Simulation summary

Q: What does LAK give for a substitutional rhenium impurity at the mercury site in α-mercury sulfide (1/12 substitution)?
A: The net spin moment of the cell is 1 μB and the largest spin moment on one atom is 1.109 μB.

Q: What does PBEsol+D3(BJ) give for a substitutional indium impurity at the cadmium site (next to 4 Te) in Cd₂Zn₃S₂Te₃ (No. 8) (1/6 substitution) (remark: doubtful: the moment doesn't fit the electron count, so bands are partly filled on this k-mesh)?
A: The net spin moment of the cell is 0.574 μB and the largest spin moment on one atom is 0.070 μB.